DFT-r2SCAN gives N substituting for O (site 1 of 4) in HfVO4 [C2/m] (1 in 24) a cell spin magnetic moment of 5 μB and a largest single-site spin moment (m_max) of 0.794 μB. DFT-PBEsol predicts that a neutral missing Ca atom (v_{Ca}) in cubic NaCaCoH₆ [F4̄3m] (36-atom host supercell) has a cell spin magnetic moment of 2 μB and a largest single-site spin moment (m_max) of 0.474 μB. DFT-r2SCAN gives triclinic Cs₆Na₃Ir₃O₂Cl₁₆ [P1] (short dopant–dopant distance) a cell spin magnetic moment of 2 μB, a largest single-site spin moment (m_max) of 0.709 μB and a pairwise interaction energy ΔE_int (positive = repulsive) of -0.415 eV. r2SCAN+D3(BJ)-ATM predicts that a neutral missing H atom (v_{H}) (site 1 of 2) in triclinic AgH₂SO₅ [P1̄] (36-atom host supercell) has a cell spin magnetic moment of 1 μB and a largest single-site spin moment (m_max) of 0.503 μB. DFT-PBEsol predicts that a Cs-for-K substitution (Cs_{K}) in monoclinic K₂H₂FeOF₅ [C2/c] (sublattice concentration 1/8) has a cell spin magnetic moment of 20 μB and a largest single-site spin moment (m_max) of 4.013 μB. DFT-PBEsol predicts that a Co-for-Li substitution (Co_{Li}) in rhombohedral LiMgH₃ [R3̄] (sublattice concentration 1/8) has a cell spin magnetic moment of 2 μB and a largest single-site spin moment (m_max) of 1.444 μB. DFT (LDA) predicts that a Mo-for-Ti substitution (Mo_{Ti}) in ordered inverse spinel Mg₂TiO₄ (sublattice concentration 1/4) has a cell spin magnetic moment of 2 μB and a largest single-site spin moment (m_max) of 1.400 μB. vdW-DF gives a Sn-for-Bi substitution (Sn_{Bi}) in rhombohedral Ca₂BiSbO₆ [R3] (sublattice concentration 1/4) a cell spin magnetic moment of 1 μB and a largest single-site spin moment (m_max) of 0.286 μB. r2SCAN+D3(BJ) predicts that a neutral Nb-on-As antisite (Nb_{As}) in triclinic AsNbO₄ [P1̄] (36-atom host supercell) has a cell spin magnetic moment of 2 μB. DFT (LDA) gives a neutral missing Sn atom (v_{Sn}) in orthorhombic HfSn₂SiO₈ [Immm] (24-atom host supercell) a cell spin magnetic moment of 3.983 μB and a largest single-site spin moment (m_max) of 0.358 μB. MS0 gives a K-for-Bi substitution (K_{Bi}) in rhombohedral BiFeO₃ [R3c] (sublattice concentration 1/8) a cell spin magnetic moment of 2 μB and a largest single-site spin moment (m_max) of 3.977 μB. BLYP predicts that a Cu-for-Ca substitution (Cu_{Ca}) (site 3 of 3) in breyite (CaSiO₃) [P1̄] (sublattice concentration 1/6) has a cell spin magnetic moment of 1 μB and a largest single-site spin moment (m_max) of 0.558 μB.